NbVO5 (P4); DD-r²SCANH with spin-orbit coupling; offset of the lowest direct gap above the band gap computed with DD-r²SCANH 0.07 eV
Al₂TiV₂O₁₀ (P-1), temperature: 300; r²SCAN+U; largest eigenvalue of κ_lat (r2SCAN+U, phonon BTE, T = 300 K) 10.48 W/mK; average lattice thermal conductivity of the isotopically pure crystal at 300 K (BTE, r2SCAN+U) 9.21 W/mK; four-phonon contribution to the total scattering rate of heat-carrying phonons at 300 K (BTE, r2SCAN+U) 3.0 %; thermal-conductivity-weighted median phonon mean free path Λ50 at 300 K (Boltzmann transport, r2SCAN with Hubbard U) 49.8 nm; BTE-calculated LTC along the a axis at 300 K using r2SCAN+U 9.70 W/mK; κ_lat,b (300 K, BTE, r²SCAN+U) 7.42 W/mK
NaBa₂InTe₃ (R3m); r²SCAN+rVV10; magnetic moment per atom 0.00 μ_B/atom
calcium iridate (CaIrO₃) (Pnma); r²SCAN; formation energy from the elements -1.86 eV atom⁻¹
PdRe₂O₈ (C222₁); G0W0 with the Bethe-Salpeter equation (from r²SCAN); theoretical optical gap E_opt from G_0W_0 plus the Bethe-Salpeter equation 1.85 eV; lowest direct exciton energy (G0W0+BSE) 1.85 eV; theoretical exciton binding energy Eb accounted for in the optical band gap 1.41 eV
CsTaW₆SbO₂₄(NO₂) (R3), element: O; HSE06, with a core hole; spread of O 1s binding energies across sites (HSE06) 8.07 eV
Tb3HfS6 (Pnnm); the free ion's multiplets; free-ion μ_eff of the f ion at 300 K 9.7 μ_B
GaPSe₂S₂ (C2); DD-r²SCANH with spin-orbit coupling; theoretical E_gap 3.03 eV
Co₂Si₃P (P-4m2), spin-orbit: if heavy; r²SCAN; ρ(300 K) for 8 nm × 8 nm wire (r2SCAN, SOC-corrected where applicable) 31.7 micro-ohm cm
Nb₂AlB₆ (P6/mmm); r²SCAN; formation energy from the elements -0.52 eV atom⁻¹
Pt2TiO6 (P42/mnm), temperature: 300; r²SCAN+U; largest eigenvalue of κ_lat (r2SCAN+U, phonon BTE, T = 300 K) 36.20 W/mK; average lattice thermal conductivity of the isotopically pure crystal at 300 K (BTE, r2SCAN+U) 30.19 W/mK; four-phonon contribution to the total scattering rate of heat-carrying phonons at 300 K (BTE, r2SCAN+U) 3.7 %; thermal-conductivity-weighted median phonon mean free path Λ50 at 300 K (Boltzmann transport, r2SCAN with Hubbard U) 85.0 nm; BTE-calculated LTC along the a axis at 300 K using r2SCAN+U 26.69 W/mK; κ_lat,b (300 K, BTE, r²SCAN+U) 26.69 W/mK
Sr2RuC18H18Cl6 (P-3); HSE; theoretical E_gap 2.53 eV
Mg4B6O13 (I-43m); r²SCAN; orientationally averaged coefficient of linear thermal expansion αL at 300 K from fully quasiharmonic r²SCAN calculations 3.1 ppm/K; fraction of the positive contribution to thermal expansion canceled by modes with negative Grüneisen parameters at 300 K (r2SCAN) 12 %
LuHfPO₂ (P3m1); r²SCAN; optical dielectric constant calculated with r2SCAN 7.96
MgGa6Al5Nb3O24 (Cm); r²SCAN; K0 167 GPa
CsSrAsO₃ (P2₁/c); r²SCAN; density ρ 4.42 g/cm3; E_coh 4.49 eV atom⁻¹